crystal & space group & case & functional & computed widest gap in the density of states around E$_F$ [eV] & computed highest occupied to lowest unoccupied eigenvalue gap [eV] \\
\hline
HgCd$_2$MgTe$_4$ & Pm & Cu at the Mg position (Cu$_{Mg}$), 1-in-4 replacement & optB88-vdW & 0.298 & 0.000 \\